optB88-vdW predicts that neutral Zn$_\text{i}$ in Zn$_2$Ru$_2$YC [P4/mmm] (24-atom cell) has a DOS within ~0.4 eV of E$_F$ of 0.404 states/eV per atom.
mBEEF gives Cu substituting for Co in Co2Al3 [I4/mmm] (1 in 10) a DOS within ~0.4 eV of E$_F$ of 0.228 states/eV per atom, a DOS spin polarization near E$_F$ of 16.98 %, a total magnetization of the cell of 7.137 Bohr magnetons and a highest spin moment of any atom of 1.020 Bohr magnetons.
N12 predicts that Au$_\text{Ru}$ in NiCo$_2$Ru [P4/mmm] (12.5% Au) has a DOS within ~0.4 eV of E$_F$ of 1.477 states/eV per atom, a DOS spin polarization near E$_F$ of -12.42 %, a total magnetization of the cell of 31.7 Bohr magnetons and a highest spin moment of any atom of 1.423 Bohr magnetons.
LDA predicts that neutral v$_\text{N}$ in InHf$_4$GeN$_2$ [P$\bar{6}$m2] (32-atom cell) has a DOS within ~0.4 eV of E$_F$ of 0.451 states/eV per atom.
LDA gives B$_\text{N}$ in Zr$_3$Hf$_3$C$_4$N$_2$ [P$\bar{3}$m1] (1 in 6) a DOS within ~0.4 eV of E$_F$ of 0.185 states/eV per atom.
LDA gives SnFe$_2$ScO$_6$ [R3] a DOS within ~0.4 eV of E$_F$ of 0.706 states/eV per atom, a DOS spin polarization near E$_F$ of 2.11 % and a highest spin moment of any atom of 3.517 Bohr magnetons.
BLYP predicts that In$_\text{Ti}$ in Cr3Si-type PtTi$_3$ (1 in 24) has a DOS within ~0.4 eV of E$_F$ of 1.211 states/eV per atom.
r2SCAN+rVV10 predicts that neutral Fe$_\text{Ni}$ in Ni$_2$PtFe [P4/mmm] (32-atom cell) has a DOS within ~0.4 eV of E$_F$ of 0.602 states/eV per atom, a DOS spin polarization near E$_F$ of -59.89 %, a total magnetization of the cell of 44.39 Bohr magnetons and a highest spin moment of any atom of 3.365 Bohr magnetons.
HSE gives WTiZrSi$_2$ [Cmmm] a DOS within ~0.4 eV of E$_F$ of 0.291 states/eV per atom, a largest normal-mode wavenumber at the simulation cell's Brillouin-zone center of 515.9 1/cm and an enthalpy of mixing ΔH$_{mix}$ from the P4/mbm end members Ti$_2$WSi$_2$ and Zr$_2$WSi$_2$ of 27.54 meV/atom.
r²SCAN predicts that Li$_\text{Ga}$ (5-fold site) in Ga$_3$In$_4$Sr [P4/mmm] (1 in 12) has a DOS within ~0.4 eV of E$_F$ of 0.302 states/eV per atom.
rVV10 predicts that Hf$_\text{Ta}$ (site 1 of 2) in 1T'-tantalum(IV) telluride (1 in 9) has a DOS within ~0.4 eV of E$_F$ of 0.459 states/eV per atom.
LAK predicts that Mo$_\text{V}$ in A15 SnV$_3$ [Pm$\bar{3}$n] (16.7% Mo) has a DOS within ~0.4 eV of E$_F$ of 1.022 states/eV per atom.